First-principles data

Compound	System	Method	Remark	Quadrupole coupling C_Q of ⁷¹Ga [MHz]
InGaZnO4 (amorphous, low density, 5.53 g/cm³)	Ga atom (bonded to 4 O at 1.82 to 1.88 Å), quenched structure 6, no defects	r²SCAN with semicore states	such values missed their lab check; a learned potential made the glass	-17.3